{"compound": "gaseous SiCl3(OiPr)", "system": "name: trichloro(isopropoxy)silane", "method": "binary-encounter-Bethe (BEB) theory on Hartree-Fock orbitals with an ωB97M-V threshold", "remark": "not checked against measurements", "total electron-impact ionization cross section at 12 eV [Å²]": 0.233, "total electron-impact ionization cross section at 15 eV [Å²]": 1.63, "total electron-impact ionization cross section at 20 eV [Å²]": 6.12, "total electron-impact ionization cross section at 30 eV [Å²]": 12.9, "total electron-impact ionization cross section at 50 eV [Å²]": 18.8, "total electron-impact ionization cross section at 70 eV [Å²]": 20.2}
{"compound": "1T-HfS2", "space_group": "P-3m1", "system": "interstitial W", "method": "HSE06", "remark": "a lower state may be missing; spin-orbit coupling matters here, and is left out; a less sure level; may be too deep; less sure for a partly filled d or f shell; this method missed its lab check", "transition level above valence band (+2/+1) [eV]": 1.68, "transition level below conduction band (+2/+1) [eV]": 0.15}
{"compound": "gas-phase dissociation Mo(PMe3)⁺ → Mo⁺ + PMe3", "method": "ωB97M-V//ωB97X-D3(BJ)", "remark": "not checked against measurements", "dissociation energy at 0 K [eV]": 2.44}
{"compound": "aluminum nitride", "system": "Ni_Al center, neutral defect with 3 unpaired electrons, concentration 1 × 10²⁰ cm⁻³, directionally averaged", "method": "PBEsol (partly with r2SCAN force constants) + T-matrix and Boltzmann transport", "remark": "the same calculation in r2SCAN missed its lab check; leaves out scattering by the defect's spin or reorientation", "reduction of the lattice thermal conductivity at 300 K [%]": 48, "added thermal resistivity at 300 K [m K/kW]": 2.9}
{"compound": "a-Si3N4 with 4.3 NH2/nm² and 4.3 NH/nm²", "system": "reaction C5H9O2* + H2O → tBuCOOH + OH* at a full inhibitor layer of pivalic acid (bound by tBuCOOH + NH2* → C5H9O2* + NH3; 3.4 per nm²), 1.16 nm² periodic slab model", "method": "r2SCAN+rVV10", "remark": "one patch of a glass that a learned potential made; the slab has a lower form", "H-O distance at the transition state (a bond that the reaction forms) [Å]": 1.18, "O-Si distance at the transition state (a bond that the reaction forms) [Å]": 1.80, "O-H distance at the transition state (a bond that the reaction breaks) [Å]": 1.22, "O-Si distance at the transition state (a bond that the reaction breaks) [Å]": 1.84, "lower bound on the transition state's imaginary frequency [cm-1]": 357, "zero-point correction to the transition-state energy (relative to the separated reactants) [eV]": 0.06}
{"compound": "an extra Ru atom in amorphous Zn2SiO4", "system": "mean over cells' lowest sites", "method": "r2SCAN", "remark": "not checked against measurements; a learned potential made the glass; charge or spin leaves the guest in some cells; inside a band", "transition level above valence band (0/-1) [eV]": 3.10}
{"compound": "Ti substituting for Hf in a TiN(001)/monoclinic HfO2(010)/TiN(001) stack", "system": "7-fold O-coordinated site in m-HfO2, 3.3 Å from the electrode's outermost plane at interface 1, 9.4×10¹³ cm⁻²", "method": "r2SCAN", "remark": "one site in one model; includes another atom's leaving its site", "number of Bader electrons that the electrode gains from the defect": -0.14, "length of the Ti atom's shortest bond, to O [Å]": 1.79, "Bader charge of the Ti atom [e]": 2.26}
{"compound": "gaseous PH2(OtBu)", "system": "name: (tert-butoxy)phosphine", "method": "binary-encounter-Bethe (BEB) theory on Hartree-Fock orbitals with an ωB97M-V threshold", "remark": "not checked against measurements", "peak total electron-impact ionization cross section [Å²]": 15.5, "electron energy at the peak of the ionization cross section [eV]": 76}
{"compound": "non-crystalline In–Ga–Zn oxide with [In]:[Ga]:[Zn] = 3:1:2", "system": "O atom (bonded to 2 In and 1 Ga; 2.81 Å from the defect) at an O vacancy holding two H (charge 0; as two H on metals; the missing O was bonded to 4 In; nearest metals In at 1.9 Å, In at 2.2 Å, In at 2.4 Å, In at 2.4 Å and Ga at 3.4 Å)", "method": "r2SCAN", "remark": "not checked against measurements; a learned potential made the glass; with the core hole its sign may differ", "initial-state O 1s binding-energy shift (relative to its element's mean in the defect-free film) [eV]": 0.25, "initial-state O 1s binding-energy shift (relative to the same atom without the defect) [eV]": 0.16}
{"compound": "wurtzite AlN co-doped with Zn on 4.17% of cation sites and O on 4.17% of anion sites", "system": "zero stress, one Al46Zn2N46O2 special quasirandom structure (SQS)", "method": "PBEsol", "longitudinal sound speed along c at open circuit [km/s]": 10.56}
{"compound": "the gas-phase reaction Al(CH3CH(CH3)O)(CH3)2 + cyclo[OSiH2OSiH2OSiH2OSiH2] → Al(OSiH2OSiH2OSiH2OSiH2CH3)(CH3CH(CH3)O)(CH3)", "system": "second reactant: a molecular model of a siloxane ring of four Si; surface modeled: silica", "method": "ωB97X-D3(BJ)", "remark": "the new group bends back onto the metal, which a surface may not allow", "reaction entropy at 298 K and 1 bar [J/(mol K)]": -228.0, "zero-point contribution to the reaction enthalpy [kJ/mol]": 11.2}
{"compound": "hydroxylated rutile SnO2(110), with 4.7 terminal OH and 4.7 bridging OH per nm²", "system": "reaction O-H* + SiMe3(NMe2) → O-SiMe3* + HNMe2 (SiMe3(NMe2) = (dimethylamino)trimethylsilane), 1.29 nm² periodic slab model", "method": "r2SCAN+rVV10", "remark": "not checked against measurements; sensitive to the slab's thickness", "reaction energy (from the separated reactants to the adsorbed products) [eV]": -0.79, "reaction energy (from the separated reactants to the separated products) [eV]": -0.29, "reaction energy (from the separated reactants to the separated products, with the surface annealed) [eV]": -0.80, "desorption energy of the gaseous product [eV]": 0.50}
{"compound": "Ca/Hf co-substituted wurtzite GaN with cation-site fractions of 8.33% Ca and 8.33% Hf", "system": "zero stress, one Ga40Ca4Hf4N48 special quasirandom structure (SQS)", "method": "HSE06", "remark": "this method missed its lab check", "computed band gap (counting any defect levels) [eV]": 2.91}
{"compound": "atomic Cl adsorbed on bare WC(0001), ending in W", "system": "coverage 1.14 per nm²", "method": "vdW-DF2", "shortest bond from adsorbate Cl to surface W [Å]": 2.58}
{"compound": "gas-phase dissociative ionization e⁻ + CoCp(PH3) → CoCp⁺ + PH3 + 2 e⁻", "method": "r2SCAN-D4//ωB97X-D3(BJ)", "remark": "not checked against measurements", "thermochemical threshold energy at 0 K [eV]": 8.62}
{"compound": "cleavage of hydrogen from surface-bound CH3CH, with CH2CH and H both staying adsorbed, on tetragonal MoSi2(112) terminated by silicon", "method": "rev-vdW-DF2", "remark": "this method missed its lab check", "activation barrier from the adsorbed reactant [eV]": 1.15}
{"compound": "amorphous SiO2 with 4.1 OH per nm²", "system": "etch step (*O)3SiF + CH2F2(g) → (*O)2SiF2 + *OCH2F (CH2F2 breaking the Si-O back bond), at the Si that starts bonded to F at 1.58, O at 1.60, O at 1.61 and O at 1.63 Å, whose 1.63 Å bond breaks, 1.45 nm² cell", "method": "transition-state theory on HSE06-D3(BJ)//r2SCAN+rVV10", "remark": "r2SCAN+rVV10 missed its lab check on barriers; a lower path may exist; one patch of a glass that a learned potential made; one site of one small amorphous model; the reference surface relaxed to a lower form; the surface is metastable, as it has a lower form", "log10 of the rate of crossing the barrier in s⁻¹ (from the gas at 1 Torr, per free site, 25 °C)": -39.2, "log10 of the rate of crossing the barrier in s⁻¹ (from the gas at 1 Torr, per free site, 250 °C)": -21.5, "log10 of the rate of crossing the barrier in s⁻¹ (from the gas at 1 Torr, per free site, 600 °C)": -11.8, "log10 of the rate constant of crossing the barrier in s⁻¹ (from the adsorbed state, 25 °C)": -34.1, "log10 of the rate constant of crossing the barrier in s⁻¹ (from the adsorbed state, 250 °C)": -14.3, "log10 of the rate constant of crossing the barrier in s⁻¹ (from the adsorbed state, 600 °C)": -3.7}
{"compound": "one Pd atom on free-standing monolayer h-BN with a single B vacancy", "system": "where it lands, in a periodic sheet of 71 atoms", "method": "r2SCAN+rVV10", "highest filled level relative to the vacuum (on the atom's side) [eV]": -4.59, "lowest empty level relative to the vacuum (on the atom's side) [eV]": -4.10}
{"compound": "tantalum disilicide", "space_group": "P6222, no. 180", "system": "Mo_i center", "method": "PBEsol on r2SCAN geometries", "remark": "not checked against measurements", "solution energy (against bulk Mo) [eV]": 5.10}
{"compound": "dimolybdenum nitride", "space_group": "I41/amd, no. 141", "system": "diffusion of interstitial Al", "method": "RPBE on r2SCAN geometries", "remark": "not checked against measurements; the host's order may not be its lowest; the perfect host can distort, which makes this less sure; the ideal crystal is unstable in this method; a lower, rearranged form of the interstitial may be missing; a lower, disordered structure isn't counted", "migration barrier (in all three dimensions) [eV]": 0.64, "solution energy at the highest saddle (against bulk Al) [eV]": 5.29, "energy of the true interstitial above the lowest form, where it takes a host atom's site [eV]": 0.00, "migration barrier as a true interstitial, never resting on a host atom's site [eV]": 0.64}
{"compound": "clean Al(111)", "system": "C atom (bonded to 2 O and C, and to Al of the surface) of intact adsorbed acetic acid, adsorbate coverage of 0.91 per nm²", "method": "PBEsol ΔSCF on r2SCAN+rVV10 geometries", "remark": "its lab check passed, but had no case like this", "core-level C 1s binding energy (from the Fermi level, calibrated to one measured line) [eV]": 286.64}
{"compound": "gaseous Cu(NMe2)", "system": "name: (dimethylamido)copper", "method": "r2SCAN-D4//ωB97X-D3(BJ)", "remark": "not checked against measurements; a structure keeps a stray imaginary mode", "adiabatic ionization energy [eV]": 6.74}
{"compound": "ruthenium (10-10) surface (hcp) with one silicon adatom in each surface cell", "system": "as-cut d12 = 0.78 Å, 92 Å² surface cell", "method": "r2SCAN", "remark": "not checked against measurements", "fraction of reflected electrons that keep their in-plane wavevector": 0.68, "fraction of electrons reflected into another band": 0.57}
{"compound": "reaction HI* → H* + I* on Al/Ni-terminated NiAl(110) precovered with 10.7 O per nm²", "system": "periodic surface cell of 0.94 square nanometres", "method": "r2SCAN+rVV10//rev-vdW-DF2", "remark": "the same calculation in rev-vdW-DF2 missed its lab check on clean surfaces' barriers; the surface itself rearranges; any barrier to entering the layer is left out; the saddle is mainly another motion than the bond's breaking", "energy of the transition state relative to the gas-phase reactant [eV]": -0.34}